A two-dimensional structure of LiAlCl$_{4}$ (on the lattice of LiGaCl4) was studied in PBE, where its CBM depth below vacuum equals 3.20 eV.
A two-dimensional structure of MoSSe was studied in PBEsol (remark: doubtful), where its CBM depth below vacuum equals 3.60 eV.
A two-dimensional structure of GeSb$_{2}$Te$_{4}$ (-0.75% biaxial strain in its plane) was studied in HSE06@PBE (remark: doubtful), where its CBM depth below vacuum equals 3.76 eV.
Within PBEsol, a two-dimensional structure of PbO (+6% uniaxial strain in its plane, at right angles to a shortest lattice vector, other dimensions held) is found to have a CBM depth below vacuum of 2.25 eV.
A sheet of NbMoS4 was studied in PBEsol, where its CBM depth below vacuum equals 5.89 eV.
Within SCAN, a two-dimensional structure of BiTeCl (-1.6% uniaxial strain along a shortest lattice vector) (remark: doubtful) is found to have a CBM depth below vacuum of 4.02 eV.
Within PBEsol, a two-dimensional crystal of Al1 Ge2 S5 Sb1 (biaxial strain ε∥ = +1.6%) (remark: doubtful) is found to have a CBM depth below vacuum of 4.37 eV.
A two-dimensional structure of WSe$_{2}$ (on the lattice of WS2) was studied in HSE06, where its CBM depth below vacuum equals 3.37 eV.
A sheet of HfZrP2I2 was studied in r2SCAN (remark: doubtful), where its CBM depth below vacuum equals 3.58 eV.
A sheet of WSSe was studied in HSE06@PBE (remark: doubtful), where its CBM depth below vacuum equals 2.89 eV.
Within SCAN, a two-dimensional structure of Ge$_{4}$S$_{2}$SeTe (remark: doubtful: it relaxed to a cell whose proportions differ from the given one's by over 8%) is found to have a CBM depth below vacuum of 3.32 eV.
Within PBE0@PBE, a two-dimensional structure of As$_{2}$Se$_{3}$ (+2.4% uniaxial strain in its plane, at right angles to a shortest lattice vector) is found to have a CBM depth below vacuum of 4.08 eV.
Within HSE06, a two-dimensional structure of Hf$_{3}$S$_{5}$Se (-0.75% biaxial strain in its plane) is found to have a CBM depth below vacuum of 4.89 eV.
A two-dimensional structure of ZrTiSe$_{4}$ (+2% biaxial strain in its plane) was studied in rSCAN, where its CBM depth below vacuum equals 5.50 eV.
Within HSE06@PBE, a two-dimensional structure of GaS (-1.5% uniaxial strain in its plane, at right angles to a shortest lattice vector) is found to have a CBM depth below vacuum of 3.53 eV.
Within PBE, a sheet of Sc2SeTe2 (+2.4% uniaxial strain in its plane, at right angles to a shortest lattice vector) is found to have a CBM depth below vacuum of 4.67 eV.
A two-dimensional structure of Hf$_{2}$ZrS$_{6}$ (-2% biaxial strain in its plane) was studied in HSE06@PBE, where its CBM depth below vacuum equals 4.91 eV.
Within r2SCAN+rVV10, a two-dimensional structure of LaOBiS$_{2}$ (+3% biaxial strain in its plane) is found to have a CBM depth below vacuum of 4.42 eV.
A sheet of InGaSe2 was studied in r2SCAN (remark: doubtful), where its CBM depth below vacuum equals 4.35 eV.
Within PBEsol, a two-dimensional structure of BiSbTe$_{3}$ (-1.5% uniaxial strain in its plane, at right angles to a shortest lattice vector) is found to have a CBM depth below vacuum of 4.31 eV.
A sheet of MoTe2 was studied in HSE06, where its CBM depth below vacuum equals 3.48 eV.
A two-dimensional structure of NiBrI was studied in LAK (remark: doubtful), where its CBM depth below vacuum equals 4.11 eV.
A two-dimensional structure of BN was studied in HSE06@PBE, where its CBM depth below vacuum equals 0.99 eV.
A two-dimensional structure of BiSb$_{5}$Se$_{9}$ (+1.6% uniaxial strain in its plane, at right angles to a shortest lattice vector) was studied in HSE06@PBE, where its CBM depth below vacuum equals 4.74 eV.
Within PBE, a two-dimensional structure of MnBr$_{2}$ (+0.5% biaxial strain in its plane) is found to have a CBM depth below vacuum of 4.43 eV.
A two-dimensional structure of SnSeTe (+3.6% biaxial strain in its plane) was studied in PW91 (remark: doubtful), where its CBM depth below vacuum equals 5.36 eV.
A sheet of AlAs was studied in PBE, where its CBM depth below vacuum equals 3.94 eV.
Within rev-vdW-DF2, a two-dimensional structure of PbGeO$_{2}$ is found to have a CBM depth below vacuum of 2.48 eV.
A two-dimensional structure of Sb$_{2}$S$_{3}$ was studied in HSE06@PBE, where its CBM depth below vacuum equals 5.00 eV.
Within HSE06, a sheet of Mo2SeTe3 (+1% uniaxial strain in its plane, at right angles to a shortest lattice vector) (remark: doubtful) is found to have a CBM depth below vacuum of 3.45 eV.
A sheet of Sn3Se4S2 was studied in PBE, where its CBM depth below vacuum equals 5.12 eV.
Within HSEsol, a two-dimensional structure of Bi$_{2}$S$_{3}$ is found to have a CBM depth below vacuum of 5.35 eV.